substitutional Cl on the O site in amorphous Ga-Zn-O (Ga:Zn = 2:1) was studied in DD-PBE0 (remark: a learned potential made the glass; not checked against measurements), where its site-to-site standard deviation of the oxygen vacancy filling energy (from ½Cl$_{2}$, charge 0 → +1, E$_{F}$ at the conduction band minimum) equals 0.37 eV and its site-to-site standard deviation of the oxygen vacancy filling energy (from ½Cl$_{2}$, charge +2 → +1, E$_{F}$ at the conduction band minimum) equals 0.19 eV.